CaHg₆Cl₈ [No. 148] by r²SCAN+rVV10 -> magnetic moment 0.00 μB per atom